Simulation summary

LiAuSb (space group P4222)
functional: PET-OMAD-S (machine-learned potential)
maximum zone-centre vibrational frequency of the computational cell: 319.1 cm-1
energy relative to the ordered F-43m structure: 102.0 meV atom⁻¹

rhombohedral ZnO (space group R-3m), same cell size and shape as NiO
functional: GGA-PBEsol
maximum zone-centre vibrational frequency of the computational cell: 584.0 cm-1

Bi-I
functional: PET-OMAD-S (machine-learned potential)
maximum zone-centre vibrational frequency of the computational cell: 91.37 cm-1

PbSnOBr2 (space group Immm)
functional: SevenNet-0 (machine-learned potential)
maximum zone-centre vibrational frequency of the computational cell: 388.0 cm-1

tetragonal SrCa (space group P4/mmm)
functional: GGA-PBEsol
maximum zone-centre vibrational frequency of the computational cell: 139.1 cm-1

α-GaF3, same cell size and shape as AlF3
functional: DFT-LDA
maximum zone-centre vibrational frequency of the computational cell: 651.0 cm-1

Sn (space group Pm-3m)
functional: GGA-PBE
maximum zone-centre vibrational frequency of the computational cell: 110.0 cm-1

tetragonal CdS (space group I-4m2), same cell size and shape as MnS
functional: PET-OMat-S (machine-learned potential)
remark: doubtful
maximum zone-centre vibrational frequency of the computational cell: 336.5 cm-1

tetragonal Na2SrSiS4 (space group P-421m)
functional: PET-MAD-S 1.6 (machine-learned potential)
maximum zone-centre vibrational frequency of the computational cell: 535.3 cm-1
energy relative to the ordered I-42m structure: 80.59 meV atom⁻¹

tetragonal Fe (space group I4/mmm), +0.8% biaxial strain parallel to (001)
functional: EAM (force field)
remark: doubtful: it relaxed to a cell whose proportions differ from the given one's by over 8%
maximum zone-centre vibrational frequency of the computational cell: 269.8 cm-1
ΔE vs. the undeformed cell: 0.013 meV atom⁻¹
average in-plane stress (tensile positive): -0.109 GPa

monoclinic Ti4Si3Ge (space group C2/m)
functional: PET-OMat-S (machine-learned potential)
maximum zone-centre vibrational frequency of the computational cell: 363.9 cm-1
energy relative to the ordered Fmmm structure: -4.720 meV atom⁻¹

orthorhombic AsNbO4 (space group Pnna)
functional: GGA-PBE
maximum zone-centre vibrational frequency of the computational cell: 909.2 cm-1

Pb2MnCdO4 (space group P4/mmm)
functional: PET-OMat-S (machine-learned potential)
remark: doubtful: it relaxed to a cell whose proportions differ from the given one's by over 8%
maximum zone-centre vibrational frequency of the computational cell: 589.8 cm-1

tetragonal InGaSeTe (space group P4/mbm)
functional: MACE-MPA-0 (machine-learned potential)
maximum zone-centre vibrational frequency of the computational cell: 235.4 cm-1
energy relative to the ordered Fmmm structure: -6.433 meV atom⁻¹

tetragonal MgMnTe2 (space group P-4m2), uniaxial strain ∥ [001]: +2.4%, transverse dimensions constant
functional: MACE-MPA-0+D3(BJ) (machine-learned potential)
maximum zone-centre vibrational frequency of the computational cell: 248.2 cm-1
ΔE vs. the undeformed cell: 2.650 meV atom⁻¹
applied uniaxial stress (σ > 0 for tension): 1.109 GPa

orthorhombic SrPbTi2O6 (space group Imm2), under uniaxial strain of -1.5% in the [001] direction
functional: GGA-PBE
maximum zone-centre vibrational frequency of the computational cell: 794.3 cm-1
ΔE vs. the undeformed cell: 1.197 meV atom⁻¹
applied uniaxial stress (σ > 0 for tension): -2.039 GPa

rhombohedral TiS (space group R-3m), same cell size and shape as MnS
functional: SevenNet-0 (machine-learned potential)
maximum zone-centre vibrational frequency of the computational cell: 271.0 cm-1

orthorhombic NaLaZr2O6 (space group Pmma), Pmma-ordered, unlike-pair fraction 67%
functional: MACE-MPA-0 (machine-learned potential)
maximum zone-centre vibrational frequency of the computational cell: 744.8 cm-1
energy relative to the ordered Imm2 structure: -2.852 meV atom⁻¹

orthorhombic Ba2Si3Ge (space group C222)
functional: SevenNet-0 (machine-learned potential)
maximum zone-centre vibrational frequency of the computational cell: 345.5 cm-1
energy relative to the ordered Imm2 structure: -12.43 meV atom⁻¹

Fe2PdZn (space group P4/mmm)
functional: SevenNet-0 (machine-learned potential)
remark: not the ground state
maximum zone-centre vibrational frequency of the computational cell: 210.1 cm-1

rhombohedral CdCrSSe (space group R3m)
functional: SevenNet-0 (machine-learned potential)
remark: doubtful: it relaxed to a cell whose proportions differ from the given one's by over 8%
maximum zone-centre vibrational frequency of the computational cell: 271.0 cm-1

cubic CdO (space group Fm-3m)
functional: r²SCAN
maximum zone-centre vibrational frequency of the computational cell: 452.6 cm-1

tetragonal Ag2S (space group P43212)
functional: r²SCAN
maximum zone-centre vibrational frequency of the computational cell: 266.0 cm-1

tetragonal Sr2ScNbO6 (space group I4/mmm)
functional: SevenNet-l3i5+D3(BJ) (machine-learned potential)
maximum zone-centre vibrational frequency of the computational cell: 830.2 cm-1
energy relative to the ordered Amm2 structure: -33.35 meV atom⁻¹